{"formula": "Sn2Sb2Te4S", "sg": "No. 164", "xc": "r2SCAN+rVV10", "density [g/cm³]": 6.07, "energy above competing phases [meV/atom]": 50, "cohesive energy [eV/atom]": 3.05, "states at Fermi level [per eV per atom]": 0.05}
{"formula": "In5P3Te3", "sg": "No. 7", "xc": "r2SCAN+rVV10", "density [g/cm³]": 5.32, "energy above competing phases [meV/atom]": 12, "cohesive energy [eV/atom]": 3.22}
{"formula": "V2O5 (vanadia)", "sg": "No. 12", "observed": "V2O5 (Pmmn): density = 3.35 g/cm³ (298 K); V2O5 (orthorhombic, Pmmn): cohesive energy = 5.629 eV per atom (atomization energy at 0 K)", "xc": "r2SCAN+rVV10", "density [g/cm³]": 3.50, "energy above competing phases [meV/atom]": 15, "cohesive energy [eV/atom]": 5.94}
{"formula": "TiMoAl6", "sg": "No. 123", "xc": "r2SCAN", "density [g/cm³]": 4.19, "energy above competing phases [meV/atom]": -1, "cohesive energy [eV/atom]": 4.38, "states at Fermi level [per eV per atom]": 0.22}
{"formula": "D019 Co3Pt", "xc": "r2SCAN", "density [g/cm³]": 12.88, "energy above competing phases [meV/atom]": -49, "cohesive energy [eV/atom]": 5.08, "states at Fermi level [per eV per atom]": 0.49}
{"formula": "epsilon-iron monosilicide", "sg": "No. 198", "observed": "density = 6.16 g/cm³ (X-ray)", "xc": "r2SCAN+rVV10", "density [g/cm³]": 6.40, "energy above competing phases [meV/atom]": -25, "cohesive energy [eV/atom]": 5.17, "states at Fermi level [per eV per atom]": 0.33}
{"formula": "FeNbS3", "sg": "No. 11", "xc": "r2SCAN+rVV10", "density [g/cm³]": 4.19, "energy above competing phases [meV/atom]": 90, "cohesive energy [eV/atom]": 5.10}
{"formula": "NbMnIr", "sg": "Imma", "xc": "r2SCAN", "density [g/cm³]": 12.44, "energy above competing phases [meV/atom]": 39, "cohesive energy [eV/atom]": 6.00, "states at Fermi level [per eV per atom]": 0.86}
{"formula": "GaAsSe3", "sg": "No. 36", "xc": "rev-vdW-DF2", "density [g/cm³]": 5.51, "energy above competing phases [meV/atom]": 59}
{"formula": "MnP-type iridium monosilicide", "sg": "No. 62", "observed": "density = 13.067 g/cm³ (MnP type, X-ray density)", "xc": "PBEsol", "density [g/cm³]": 13.07, "energy above competing phases [meV/atom]": -36, "states at Fermi level [per eV per atom]": 0.37}
{"formula": "CoRu3In", "sg": "No. 8", "xc": "r2SCAN", "density [g/cm³]": 10.85, "energy above competing phases [meV/atom]": 313, "cohesive energy [eV/atom]": 4.96, "states at Fermi level [per eV per atom]": 0.84}
{"formula": "AgGe3Te4", "sg": "No. 6", "xc": "r2SCAN+rVV10", "density [g/cm³]": 6.73, "energy above competing phases [meV/atom]": 27, "cohesive energy [eV/atom]": 3.19, "states at Fermi level [per eV per atom]": 0.34}